Calculated properties

[G0W0 from r2SCAN, with spin-orbit coupling where it matters, at 300 K] double perovskite barium indium niobate: DOS mass of electrons m_de from G0W0 quasiparticle bands = 6.70 m₀
[G0W0 from r2SCAN, with spin-orbit coupling where it matters, at 300 K] ilmenite-type CuO3V in R-3, start: r²SCAN, carriers: electrons: DOS mass of electrons m_de from G0W0 quasiparticle bands = 9.50 m₀
[G0W0 from r2SCAN, with spin-orbit coupling where it matters, at 300 K] Ag3Sn2Si3P6 in I-43m: DOS mass of electrons m_de from G0W0 quasiparticle bands = 1.02 m₀
[G0W0 from r2SCAN, with spin-orbit coupling where it matters, at 300 K] lead polonide in Fm-3m: DOS mass of electrons m_de from G0W0 quasiparticle bands = 0.63 m₀
[G0W0 from r2SCAN, with spin-orbit coupling where it matters, at 300 K] Ga4Sb2SeSn in I-4, start: r²SCAN, carriers: electrons: DOS mass of electrons m_de from G0W0 quasiparticle bands = 0.04 m₀
[G0W0 from r2SCAN, with spin-orbit coupling where it matters, at 300 K] In4SnTe7 in Pc, start: r²SCAN, carriers: electrons: DOS mass of electrons m_de from G0W0 quasiparticle bands = 0.40 m₀
[G0W0 from r2SCAN, with spin-orbit coupling where it matters, at 300 K] CdAu2GeS4 in Pna21: DOS mass of electrons m_de from G0W0 quasiparticle bands = 0.75 m₀
[G0W0 from r2SCAN, with spin-orbit coupling where it matters, at 300 K] Ag3SbSe4 in Pmn2_1: DOS mass of electrons m_de from G0W0 quasiparticle bands = 0.15 m₀